* Ta4NiPt3Si4 (P-43m): PET-OMat-S (machine-learned potential) incompressibility 172 GPa
* SrCuBi (P4/nmm): PET-OMat-S (machine-learned potential) incompressibility 39 GPa
* CoGe2 (Fm-3m): r2SCAN incompressibility 138 GPa
* Ca3PtAl3Sn2 (P-62m): PET-MAD-S 1.6 (machine-learned potential) incompressibility 62 GPa
* Mg3Y3IrPt2 (P-62m): MACE-MPA-0 (machine-learned potential) incompressibility 81 GPa
* CuGa2AsTe2 (I-4m2): PBEsol incompressibility 59 GPa
* K3Ag3SbAs (R3m): SevenNet-0+D3(BJ) (machine-learned potential) incompressibility 24 GPa
* Hf2WSi2 (P4/mbm): PET-OMat-S (machine-learned potential) incompressibility 176 GPa
* SrAg2Al2 (I4/mmm): MACE-MPA-0 (machine-learned potential) incompressibility 53 GPa
* Si3GeS8 (I-42m): r²SCAN+D3(BJ) incompressibility 36 GPa
* Mg2Zr2Zn (I4/mmm): PBEsol incompressibility 71 GPa
* CaPb2Te3 (P-3m1): PET-MAD-S 1.6 (machine-learned potential) incompressibility 40 GPa
* SrEuCa12 (R-3): MACE-MPA-0 (machine-learned potential) incompressibility 17 GPa
* MoInO4 (P21/c): PET-OMat-S (machine-learned potential) incompressibility 150 GPa
* Ni5Si2 (Cccm): PBEsol incompressibility 222 GPa
* Hf4NbN4 (I4/m): PBEsol incompressibility 256 GPa
* RuPdGa2 (Fm-3m): PET-OMat-S (machine-learned potential) incompressibility 162 GPa
* Y4Pt4GaSn (P4/m): PET-OMAD-S (machine-learned potential) incompressibility 104 GPa
* Zr3Ti3FeSe2 (P31m): PET-OMat-S (machine-learned potential) incompressibility 120 GPa
* Sr2FeAuO6 (R-3): MACE-MPA-0 (machine-learned potential) (remark: not the ground state) incompressibility 128 GPa
* Sc3Pt2Ga3 (P-62m): PBEsol incompressibility 109 GPa
* B2 MoW (Pm-3m): LDA incompressibility 314 GPa
* Fe4Pt5 (I4/mmm): EAM (force field) incompressibility 220 GPa
* In3GaSe4 (P3m1): PET-OMat-S+D3(BJ) (machine-learned potential) incompressibility 27 GPa
* HfZrNb3MoN6 (Amm2): PET-OMAD-S (machine-learned potential) incompressibility 278 GPa
* MgB2GeO6 (R-3): SevenNet-l3i5 (machine-learned potential) incompressibility 148 GPa
* K2PdTe2 (Cmc21): r2SCAN incompressibility 24 GPa
* KRhSe2 (C2/m): PET-OMat-S (machine-learned potential) incompressibility 52 GPa
* rock-salt BaO (Fm-3m): rigid-ion Morse (force field) incompressibility 57 GPa; vs experiment: bulk modulus = 66.2 GPa (halite, isothermal)
* Co2B (I4/mmm): r2SCAN (remark: doubtful: the cells may be in different spin or electronic states, so their differences needn't come from the stated change) incompressibility 244 GPa
* Sc6Sb3AsSe2 (C2/m): PET-OMat-S (machine-learned potential) incompressibility 73 GPa
* MnCoFe6Pt2Ni6 (Cm): SevenNet-0 (machine-learned potential) incompressibility 122 GPa